{"compound": "COH* dissociation to CO* + H* at the (101̄5) surface of ruthenium", "method": "optB88-vdW//rev-vdW-DF2", "remark": "the same calculation in rev-vdW-DF2 missed its lab check", "ETS − EIS, with the adsorbed reactant as initial state [eV]": 0.37}
{"compound": "Al(CH₃)Cl₂* dissociation to Al(CH₃)Cl* + Cl* at the (321) surface of molybdenum", "method": "RPBE//rev-vdW-DF2", "remark": "the saddle is mainly another motion than the bond's breaking; further bonds break past the saddle; the top lies below the separated reactants or products", "ETS − EIS, with the adsorbed reactant as initial state [eV]": -0.05, "apparent activation energy relative to the gas-phase reactant [eV]": -1.87}